Computed values

amorphous gallium zinc oxide with an atomic Ga:Zn ratio of 2:1, Zn atom (with a share of the trapped electrons; neighbours O at 1.91, 1.93 and 2.45 Å; nearest metal Ga at 2.39 Å; 2.9 Å from the defect) at interstitial H (charge -1; as a hydroxyl; nearest metals Ga at 2.5 Å, Zn at 2.6 Å, Ga at 2.7 Å, Zn at 2.7 Å and Zn at 2.9 Å) by LAK on r²SCAN geometries (remark: such values missed their lab check; a learned potential made the glass; metals trap two of the electrons; includes a lasting rearrangement of the glass) -> nuclear quadrupole coupling constant C_Q of ⁶⁷Zn 45.0 MHz, electric field gradient asymmetry parameter 0.30
unsupported ML h-BN, one impact of a neutral 50 eV Ar atom, incident at 75° from the normal, on a line that passes 1.94 Å from N at the top and 1.56 Å from B at the top, slab at 0 K, at the moment of the greatest force on the projectile by r²SCAN (remark: not checked against measurements; one trajectory, not a mean) -> system potential energy measured from that of the unperturbed target and the free projectile 3.06 eV
gas-phase conversion of SiCl(CH3)(NH2)2 to SiCl(NH2)3 via protonolysis by NH3 with release of CH4 by transition-state theory with Eckart tunneling on PW6B95-D3(BJ)//ωB97X-D3(BJ) (remark: the same calculation in ωB97M-V missed its lab check on rates) -> common logarithm of the high-pressure limiting rate coefficient in cm³ molecule⁻¹ s⁻¹ at 100 °C -36.3, common logarithm of the high-pressure limiting rate coefficient in cm³ molecule⁻¹ s⁻¹ at 200 °C -31.9, common logarithm of the high-pressure limiting rate coefficient in cm³ molecule⁻¹ s⁻¹ at 300 °C -28.9, common logarithm of the high-pressure limiting rate coefficient in cm³ molecule⁻¹ s⁻¹ at 400 °C -26.8
In-Ga-Zn oxide (amorphous, 1:1:4 metal atomic ratio), O atom (bonded to 1 Ga and 3 Zn; 2.43 Å from the defect) at an O vacancy with one H 4.2 Å away (charge -1; as H on metal; the missing O was bonded to 1 In and 3 Zn; the metals nearest to the vacant site are Ga at 1.5 Å, In at 1.8 Å, Zn at 2.5 Å, Zn at 2.6 Å and Zn at 3.3 Å) by HSE06 on r²SCAN geometries (remark: such values missed their lab check; a learned potential made the glass; metals trap two of the electrons, and in HSE06 such forms are almost never as stable as charge +1) -> ¹⁷O NMR quadrupolar coupling parameter C_Q 1.31 MHz
(111) face of bare iridium, ordered monolayer of the thiol C7H8S (R-SH → RS* + ½ H2, R = benzyl), 4.49 molecules/nm², 2 per cell by r²SCAN+rVV10 on rev-vdW-DF2 geometries (remark: not checked against measurements; a thicker slab probably binds a little more strongly) -> energy of reaction per attached molecule starting from the unfunctionalised substrate and the gas (negative if downhill) -2.20 eV
ZrSi2 (space group Cmcm), Au on Si's site, the lowest of the inequivalent sites, rich limits set by the pure elements or spontaneous vacancies, ignoring other compounds by RPBE on r²SCAN geometries (remark: not checked against measurements) -> dissolution energy of Au from bulk Au (Zr-rich) -0.94 eV, dissolution energy of Au from bulk Au (Si-rich) -0.11 eV
Al(CH3)Br* → Al(CH3)* + Br* on the Al-terminated D0₂₃ ZrAl3(110) surface by rev-vdW-DF2 (remark: this method missed its lab check) -> forward activation barrier from the adsorbed reactant 0.06 eV
silicon (100) surface in the 2×1 reconstruction with one fluorine atom bonded to each dimer atom, surface F atom (bonded to Si, and to Al of the adsorbate; level with the adsorbate-free surface's top heavy atom) beside intact adsorbed AlEt3, at a coverage of 0.85/nm² by r²SCAN+rVV10 (remark: at best metastable, as a reacted form is lower) -> internuclear distance of the fluorine-silicon bond 1.65 Å, surface–adsorbate F–Al bond length 2.12 Å